Simulation summary

Formula; Symmetry; Method; Result
trigonal TiCl₂; P3̄m1, #164; optB88-vdW; "density of electronic states g(E) within roughly 0.2 eV on either side of the Fermi level 0.686 states/eV per atom; spin polarisation in the vicinity of the Fermi level 14.25 %"
LaFe2P2; I4/mmm; GGA-PBE; "density of electronic states g(E) within roughly 0.2 eV on either side of the Fermi level 0.750 states/eV per atom; directionally averaged bare plasma frequency 3.893 eV; intraband plasma energy for polarisation parallel to the basal plane 3.479 eV; c-axis Drude plasma frequency 4.612 eV; ⟨ρλ⟩ (orientational average) 11.66 10⁻¹⁶ Ω m²; in-plane ρλ product 14.81 10⁻¹⁶ Ω m²"